First-principles data

At the r2SCANh level, Na₂LaSbTe₃S (Pm, monoclinic) shows a computed min. direct gap of 2.154 eV. At the DFT (r2SCAN) level, Sc₂InO (R3̄m, rhombohedral) shows a density ρ of 5.438 g cm⁻³, a mean nearest-neighbour (NN) spacing of 2.448 Å, a lattice parameter a of 3.284 Å, a unit cell dimension c of 21.66 Å and a mean bond length between the O site and its 6 nearest neighbours of 2.240 Å.